DFT results

| Crystal | Symmetry | Case | Theory | Calculated electronic band gap [eV] | measured |
|---|---|---|---|---|---|
| NbVSe4 | P-6m2 | on the lattice of NbVS4 | DFT-LDA | 0.00 | - |
| Co₃Ru₃TaW | No. 99 | (001)-plane biaxial strain: +0.75% | PBEsol+SOC | 0.00 | - |
| Pb2ScTaO6 | P4/mmm | at 8 GPa | PW91 | 1.96 | - |
| cadmium diiodide | No. 166 | - | r²SCAN+D3(BJ) | 2.53 | CdI2 (hexagonal): band gap = 3.47 eV |